At the r2SCAN+U ΔSCF level, CaAl2S4 (Fddd) shows a Stokes shift ΔS for Ce³⁺ ions of 0.09 eV.
At the r2SCAN+U ΔSCF level, LiYAlPN4 (I-4) shows a Stokes shift ΔS for Ce³⁺ ions of 0.18 eV.
At the PBEsol ΔSCF level, tetragonal lanthanum oxyiodide (P4/nmm, #129) shows a Stokes shift ΔS for Ce³⁺ ions of 0.20 eV.
According to r2SCAN+U ΔSCF, cubic Ca3Al2Si3O12 (Ia-3d, #230) has a Stokes shift ΔS for Ce³⁺ ions of 0.25 eV.